First-principles data

Cs2CoCl4 [Pnma] by r2SCAN+U+rVV10 => valence-band separation Ev1 − Ev2 within the VBM spin channel 0.00 eV
GaVMoO6 [P42nm] by r2SCAN+U => valence-band separation Ev1 − Ev2 within the VBM spin channel 0.00 eV
LaCrSbO6 [Cc] by r2SCAN+U => valence-band separation Ev1 − Ev2 within the VBM spin channel 0.00 eV
KVP2S7 [C2] by r2SCAN => valence-band separation Ev1 − Ev2 within the VBM spin channel 0.11 eV
CsRu(PO4)2 [P-3] by r2SCAN => valence-band separation Ev1 − Ev2 within the VBM spin channel 0.24 eV
RbFe2AuBr8 [P-1] by r2SCAN+U+rVV10 => valence-band separation Ev1 − Ev2 within the VBM spin channel 0.03 eV
Rb2MnCl4 [I4/mmm] by r2SCAN+U+rVV10 => valence-band separation Ev1 − Ev2 within the VBM spin channel 0.21 eV
Na3Sr2WO6 [C2/m] by r2SCAN+U => valence-band separation Ev1 − Ev2 within the VBM spin channel 2.20 eV